First-principles data

* 5-coordinated surface site of CrF3 (01-12), reaction Cr* + 3 F* + 2 HNMe2(g) → Cr vacancy + CrF(NMe2)2(g) + 2 HF(g) at a top Cr atom (originally bonded to 5 F), simulation cell with a 1.27 nm² cross-section parallel to the surface: RPBE//r²SCAN+rVV10 (remark: r2SCAN+rVV10 missed its lab check on which materials etch; includes a rearrangement of the surface) overall reaction energy, normalized per atom removed 4.10 eV
* amorphous InGaZnO4 with a low mass density of 5.24 g cm⁻³, O atom (of a hydroxyl; neighbours Zn at 1.91 Å (which has 3 O), Zn at 1.95 Å (4 O); H at 0.968 Å; 0.97 Å from the defect) at interstitial H (charge +1; as a hydroxyl; nearest metals Zn at 2.5 Å, Zn at 2.6 Å, Ga at 3.3 Å, Zn at 3.4 Å and In at 3.4 Å), smeared by 1 eV, energy axis anchored to the peak position measured for ZnO: r²SCAN with a full core hole (remark: not checked against measurements; a learned potential made the glass; includes a lasting rearrangement of the glass) O K-edge XAS peak cross-section (1st of 2 peaks) 1.81 Mb, O K-edge XANES peak height (absolute cross section, 2nd of 2 peaks) 0.65 Mb
* gas-phase ligand exchange Ni(CH2CHCH2)Cp + SiH2I2 → NiCpI + SiH2ICH2CHCH2: transition-state theory with Eckart tunneling on ωB97M-V//ωB97X-D3(BJ) (remark: not checked against measurements; needs a change of spin, so may be far slower; another path, which needs no crossing of spins, may set the rate) common logarithm of the high-pressure-limit reaction probability per collision at 100 °C on the triplet potential energy surface -16.2, common logarithm of the high-pressure-limit reaction probability per collision at 200 °C on the triplet potential energy surface -13.9, common logarithm of the high-pressure-limit reaction probability per collision at 300 °C on the triplet potential energy surface -12.3, common logarithm of the high-pressure-limit reaction probability per collision at 400 °C on the triplet potential energy surface -11.2
* bare, unpassivated (-111) surface of the monoclinic polymorph of HfO2, surface O atom (bonded to 2 Hf, and to C of the adsorbate; level with the adsorbate-free surface's top heavy atom) beside intact adsorbed dicobalt hexacarbonyl tert-butylacetylene, 0.76 nm⁻² coverage: HSE06 ΔSCF on r²SCAN+rVV10 geometries (remark: its lab check passed, but had no case like this; at best metastable, as a reacted form is lower) O 1s core-level binding energy (CLBE, from the surface's pre-adsorption vacuum level, aligned to one measured peak) 536.67 eV, ΔEB(O 1s) relative to the substrate line 1.19 eV
* alpha-Al2O3 (R-3c), Y on Al's site next to interstitial O, charge 0, C1 symmetry: RPBE at r²SCAN's lattice O–O bond length at the defect 1.432 Å
* monoclinic gallium oxide, sulfur-for-oxygen substitution paired with an oxygen-site vacancy, charge-state-specific ground-state geometry: DD-r²SCAN (remark: the pair may not be bound; its two charges lie on unlike sites or axes; not checked against measurements) E(+4/+2) - E_VBM 1.75 eV, pressure coefficient of the energy separation from the VBM up to the (+4/+2) level 1 meV/GPa, pressure dependence of the (+4/+2) level depth below EC, d(EC − ET)/dP 44 meV/GPa
* MoSi2 (molybdenum disilicide) (I4/mmm, #139), indium diffusion via vacancies, replacing silicon, with a silicon-site vacancy as its partner: RPBE on r²SCAN geometries (remark: not checked against measurements; may not be converged with the cell's size) binding energy of the solute–vacancy pair (positive values mean binding) 0.26 eV
* Ga-P bond oxidation in an aqueous medium with H2O2 as the oxidizing agent (GaP represented by a Ga(OH)2(H2O)-PH2 cluster), stepwise oxidation mechanism, +1 explicit H2O, 1 M etchant: r²SCAN-D4/SMD//B3LYP-D4 (remark: this method missed its lab check; B3LYP-D4 and ωB97M-V disagree, so the saddle may be misplaced; the metal has fewer neighbors than in many solids, so may react far more easily than its film; the metal may hold too few waters; ωB97M-V's barriers on metals are below measured ones) free energy of activation ΔG_act (25 °C, max. rise from reactants or any prior minimum) 59.1 kJ mol⁻¹, common logarithm of the transition-state theory (TST) rate per bond per second in 1 molar etchant at 25 °C 2.4
* Al2Ca (Fd-3m, #227), rearranged defect originating from C_Ca: r2SCAN (remark: a host atom left its site as it relaxed) point-defect relaxation volume from a 192-site supercell calculation -11.3 Å^3, distance from the point-defect atom to the closest aluminum atom 2.00 Å, displacement of the C defect atom from its original site 1.65 Å, Q_Bader(C), defect atom -3.04 e
* the aqueous equilibrium [Ti(H2O)6]³⁺ + H2PO4⁻ ⇌ [Ti(H2PO4)(H2O)5]²⁺ + H2O, ligand, in any protonation state: phosphate: r²SCAN-D4/SMD//B3LYP-D4 with no outer waters (remark: the same calculation in ωB97M-V/SMD missed its lab check; the method's mean absolute error on like measurements is 10.1 log units) log10 of the complex formation constant at 25 °C 10.6
* H at the fcc Al Σ5 (210)[001] symmetric tilt GB, solute concentration at the boundary of 1 atom/0.89 nm²: r2SCAN (remark: not checked against measurements) free surface segregation energy E_seg (bulk Al interstitial reference, most stable site on either fracture surface, exothermic negative) -0.89 eV
* amorphous In-Zn-O with In:Zn = 5:1, In atom (bonded to 5 O; 3.23 Å from the defect) at two interstitial H from a split H2 (charge 0; as one H on metal and a hydroxyl; the metals nearest to either H are In at 1.8 Å, Zn at 2.3 Å, In at 2.6 Å, In at 2.8 Å and In at 3.2 Å): HSE06 on r²SCAN geometries (remark: such values missed their lab check, which had only other elements; a learned potential made the glass) ¹¹⁵In C_Q 224 MHz